First-principles data

Within transition-state theory on optB88-vdW//r2SCAN+rVV10 (no better than guessing on published processes), the initial uptake of tetrakis(tert-butoxo)hafnium after the inhibitor (dimethylamino)trimethylsilane (100 Pa; a layer with a one-molecule gap in each cell wherever it stays) on pristine W(110) compared with an amorphous Si₃N₄ surface carrying 4.3 NH₂ and 4.3 NH groups per nm² (precursor gas at 10 Pa) (remark: r2SCAN+rVV10 missed its lab check on sticking probabilities; first steps on ideal surfaces, not a film's selectivity; one patch of a glass that a learned potential made; the slab has a lower form; this approach missed its lab check on selectivity; uptake on W(110) is rough) is found to have a base-10 logarithm of the uptake rate on W(110) relative to Si₃N₄ at 150 °C of 0.0, a base-10 logarithm of the uptake rate on W(110) relative to Si₃N₄ at 250 °C of -1.1 and a base-10 logarithm of the uptake rate on W(110) relative to Si₃N₄ at 350 °C of -1.2.